Simulation summary

Compound	Case	Method	Remark	Result
(0001) surface of α-quartz (SiO2) with 9.7 geminal silanol groups per nm²	Cl atom (bonded to Ta; Cl-Ta 2.26 Å) of intact adsorbed TaCl5, surface coverage 0.70 nm⁻²	r²SCAN ΔSCF on r²SCAN+rVV10 geometries	not checked against measurements	Cl 2p3/2 BE shift from the 5-atom average of Cl bonded to Ta in gas-phase TaCl5 -0.68 eV; initial-state contribution to the Cl 2p3/2 XPS shift relative to Cl bonded to Ta in the isolated TaCl5 molecule, averaged over 5 such atoms 0.02 eV; final-state (screening) contribution to the Cl 2p3/2 binding-energy shift relative to Cl bonded to Ta in gaseous TaCl5, averaged over 5 such atoms -0.70 eV
low-density a-InGaZnO4 model with ρ = 5.53 g·cm⁻³	O atom (bonded to 2 In and 1 Zn; 3.45 Å from the defect) at an O vacancy with one H 3.2 Å away (charge -1; as H on metal; the missing O was bonded to 3 In and 1 Ga; the metals nearest to the vacant site are Zn at 1.4 Å, In at 1.8 Å, In at 2.3 Å, Ga at 3.0 Å and Ga at 3.5 Å)	HSE06 on r²SCAN geometries	such values missed their lab check; a learned potential made the glass; metals trap two of the electrons, and in HSE06 such forms are almost never as stable as charge +1; includes a lasting rearrangement of the glass	¹⁷O C_Q 4.81 MHz
clean (110) facet of RuO2	ordered monolayer of the carboxylic acid C5H10O2 (R-COOH → RCOO* + H*, R = butyl, H* on a surface anion), 2-molecule cell, 5.1 molecules/nm²	optB88-vdW on rev-vdW-DF2 geometries	not checked against measurements; r2SCAN+rVV10's magnetism here may be an artefact; noisy by about 0.05 eV	work function Φ of the uncoated substrate 5.75 eV
indium gallium oxide (amorphous, 3 In per 1 Ga)	In atom (with a share of the trapped electrons; neighbours O at 2.15, 2.23 and 2.44 Å; H at 1.99 Å; nearest metal In at 2.95 Å; 1.55 Å from the defect) at an O vacancy with one H 2.6 Å away (charge -1; as H on metal; the missing O was bonded to 3 In; the metals nearest to the vacant site are In at 1.6 Å, In at 2.2 Å, In at 2.5 Å, In at 2.8 Å and Ga at 3.0 Å)	LAK on r²SCAN geometries	such values missed their lab check, which had only other elements; a learned potential made the glass; it may ionize in a larger cell; metals trap two of the electrons, and in HSE06 such forms are almost never as stable as charge +1	¹¹⁵In C_Q -330 MHz; quadrupolar asymmetry 0.49